Simulation summary

| crystal | space group | system | functional | remark | result |
|---|---|---|---|---|---|
| CuB4O7 | Cmcm | Al substituting for B (site 2 of 2), 1 in 16 | SOGGA | - | net spin magnetisation per cell 4 μ_B; largest atomic spin magnetic moment 0.649 μ_B |
| Fe2Sb3 | R-3c | (10-11) surface, 7.8 Å film | r2SCAN | doubtful: it includes the strain energy of another functional's geometry | surface energy σ 0.8 J/m² |
| ordered In1.5Al0.5O3 | R-3, no. 148 | Zn substituting for Al (site 1 of 2), 1 in 4 | DD-r2SCANH | - | calculated largest spacing between adjacent energy levels near the Fermi level 2.920 eV; calculated HOMO-LUMO gap 0.000 eV; net spin magnetisation per cell 1 μ_B; largest atomic spin magnetic moment 0.110 μ_B |
| NaC | Immm, no. 71 | Ba substituting for Na, 1 in 16 | HSE06 | doubtful: the moment doesn't fit the electron count, so bands are partly filled on this k-mesh | calculated largest spacing between adjacent energy levels near the Fermi level 3.901 eV; calculated HOMO-LUMO gap 0.000 eV; net spin magnetisation per cell 0.750 μ_B; largest atomic spin magnetic moment 0.060 μ_B |
| Cs2ZnSi | Cmcm, no. 63 | - | HSE06 | - | calculated largest spacing between adjacent energy levels near the Fermi level 1.040 eV; calculated HOMO-LUMO gap 1.040 eV |
| MnRuNiGa | F-43m, no. 216 | (110) surface, 8.3 Å film | PBEsol | - | surface energy σ 2.1 J/m² |
| Tl2MnSnTe4 | I-42m, no. 121 | (100) surface, 12.6 Å film | HSE06 | not the ground state | magnetic moment per atom 0.6 μ_B/atom |
| Co2AlSi2 | P-3m1, no. 164 | Ge substituting for Si, 1 in 18 | PBEsol | - | ΔE_sub 0.7 eV |